Task: estimate the DFT (r2SCAN) result for YFe12B6 in R-3m.
Answer: volume 10.4 Å³/atom

Q: What does DFT (r2SCAN) give for RhPdGe<sub>2</sub> in P2<sub>1</sub>/m?
A: The elastic constant (C11) is 250 GPa, the elastic constant (C12) is 148 GPa, the elastic constant (C13) is 109 GPa, the elastic constant (C22) is 163 GPa, the elastic constant (C23) is 128 GPa and the elastic constant (C33) is 237 GPa.

Task: estimate the DFT (r2SCAN) result for La2Pd3Cu in Pmm2.
Answer: bulk modulus 86 GPa

Task: estimate the DFT (r2SCAN) result for TaRh6Pt5 in Cmmm.
Answer: formation energy -0.28 eV/atom

Task: estimate the DFT (r2SCAN) result for MnGe2 in I4/mcm.
Answer: unscreened plasma energy of free electrons 4.37 eV, lowest plasmon 18.34 eV, sunlight absorbed by an opaque piece 39 %, daylight through a 10 nm film 17 % and mean interband ε2 from 800 to 2500 nm 45

Task: estimate the DFT (r2SCAN) result for La<sub>4</sub>AgGa<sub>12</sub> in Im-3m.
Answer: bulk modulus 71 GPa

Q: What does DFT (r2SCAN) give for Na<sub>8</sub>AuHg<sub>2</sub> in C2/m?
A: The absorption of a small sphere in water (400 to 700 nm) is 53 μm²/μm³ and the absorption of a small sphere in water (700 to 1350 nm) is 5.3 μm²/μm³.

Q: What does r2SCAN+rVV10 give for C10H2N4O8Pb3 in C2/c?
A: The hydrostatic bulk modulus is 21.1 GPa.

Task: estimate the DFT (r2SCAN) result for LaHfIr in P4/nmm.
Answer: bulk modulus 102 GPa

Task: estimate the r2SCAN+rVV10 result for CsRbVSe<sub>3</sub> in C2/m.
Answer: energy above hull 9 meV/atom, cohesive energy 3.71 eV/atom and density 4.04 g/cm³

Q: What does DFT (r2SCAN) give for La<sub>8</sub>IrIn<sub>3</sub> in P6<sub>3</sub>mc?
A: The mean Bader charge (La) is 1.00 e, the mean Bader charge (Ir) is -2.49 e and the mean Bader charge (In) is -1.85 e.

Task: estimate the DFT (r2SCAN) result for MgZrWO<sub>6</sub> in P4<sub>2</sub>nm.
Answer: cohesive energy with spin-orbit coupling 6.49 eV/atom